First-principles data

| Crystal | Symmetry | Case | Functional | Result |
|---|---|---|---|---|
| F6KRe | Fm-3m | - | r2SCAN meta-GGA | spin polarisation in the vicinity of the Fermi level 100 %; highest spin magnetic moment among all atomic sites 1.687 μB |
| Hg2Pb3S2Te3 | Cm | - | DFT (PBEsol) | a 14.96 Å; unit cell dimension b 4.305 Å; lattice parameter c 10.32 Å; mass density 8.604 g/cc; average nearest-neighbor distance ⟨d_NN⟩ 2.835 Å; lattice parameter β (conventional cell) 121.3 degrees |
| Gd2BiO2 | I4/mmm | +2% biaxial strain in the (001) plane | DFT (PBEsol) | net magnetization 2.79 μB per atom |
| Si2WZr2 | P4/mbm | (001) in-plane biaxial strain of +2.4% | DFT-LDA | density of states within about 0.2 eV of the Fermi energy 0.350 states/eV per atom |
| α′-Ag3In | Pm-3m | uniaxially strained by +3.6% along [111] | HSE06 hybrid DFT | density of states within about 0.2 eV of the Fermi energy 0.251 states/eV per atom; average v_F 14.33 10⁵ m/s |
| Cs2SrTe2 | Ibam | - | HSE06 hybrid DFT | computed direct band gap 3.074 eV; directionally averaged hole effective mass (harmonic mean) 1.069 m_e |
| FeSi2Ti2 | C2/m | ε_biax = -3% in the (001) plane, all other strains zero | r2SCAN meta-GGA | 589 nm reflectivity 54.03 %; refractive index n (λ = 589 nm) 3.400; extinction coefficient at 589 nm 3.198; refractive index n (λ = 193 nm) 2.049; extinction coefficient at 193 nm 2.047 |
| CaZn7O12 | Im-3 | +3% biaxial strain in the (001) plane, other dimensions held | r2SCAN meta-GGA | density of states within about 0.4 eV of the Fermi energy 0.858 states/eV per atom; strain energy 17.54 meV per atom; ⟨σ_∥⟩ (tension positive) 8.627 GPa |
| C10Cl8 | P21/c | - | DSH | computed direct band gap 4.183 eV |
| In2GaBP4 | I-42m | - | DFT-LDA | computed direct band gap 0.760 eV |
| VFe2Pt2 | C2/m | - | PET-OMat-S (machine-learned potential) | wavenumber of the lowest-lying optical phonon at the Brillouin zone centre (negative if imaginary) 112.2 1/cm |
| AlGa2N4Sc | I-4 | - | DFT (PBEsol) | cell volume per atom 11.8 A^3/atom |